We ran DFT-PBEsol on pyrite-type PtSb2 (Pa-3) and found that its B_0 is 122 GPa.